NpSe (Fm-3m)
functional: GGA-PBEsol
theoretical band gap: 0.00 eV

Ti (P6/mmm, No. 191), +2.4% shear strain between [11-20] and [1-100]
functional: HSE06 hybrid DFT
theoretical band gap: 0.00 eV
lab value: unstrained Ti (P63/mmc): band gap 0 eV (a metal, no gap)

TaLaSrBaO₆ (Cm, No. 8), -3% uniaxial strain along [001]
functional: GGA-PBEsol
theoretical band gap: 3.63 eV

Sc₅P₄S (I4/mmm, No. 139), at 3 GPa
functional: r2SCAN meta-GGA
theoretical band gap: 0.00 eV